Simulation summary

Compound  Space group  Theory  Absorption cross section per unit volume of a small sphere in water from 400 to 700 nm [μm²/μm³]  Absorption cross section per unit volume of a small sphere in water from 700 to 1350 nm [μm²/μm³]
Sc4HfP5  Immm  r2SCAN meta-GGA  12  7.7
Sc2CoRh  P4/mmm  r2SCAN meta-GGA  15  7.4
Ni6AlGe  P4/mmm  r2SCAN meta-GGA  21  4.1
Sr2Pt3Al4Ge  P-4m2  r2SCAN meta-GGA  26  4.4
CaRh3P2  C2/m  r2SCAN meta-GGA  16  4.5
Mg5Rh  C2/m  r2SCAN meta-GGA  13  4.7
V2WIr3  P4/mmm  r2SCAN meta-GGA  7.5  4.8
Mg6PtBi2  P-62m  r2SCAN meta-GGA  14  6.0
PdPtCuIn  Pmmm  r2SCAN meta-GGA  19  4.6
Na2Ag3Zn  R-3m  r2SCAN meta-GGA  27  2.3
YRuAl4  Pmma  r2SCAN meta-GGA  14  4.5
LaNi5Cu7  Imm2  r2SCAN meta-GGA  16  5.1
Ti2IrSe6  C2/m  r²SCAN+rVV10  11  4.9
YbCu2Ge2  I4/mmm  r2SCAN meta-GGA  18  8.8
LiPd6Bi  P4/mmm  r2SCAN meta-GGA  14  3.4
TiCrMnIr  F-43m  r2SCAN meta-GGA  9.7  2.6